crystal  symmetry  system  functional  result
TiPo  P63/mmc  (11-20) surface, 7.4 Å film  hybrid DFT (HSE06)  calculated E$_{gap}$ 0.00 eV
SrIr$_2$B$_2$  Fddd  neutral Ir vacancy, 30-atom supercell  GAM  average DOS within approximately ±0.4 eV of the Fermi level 0.248 states/eV per atom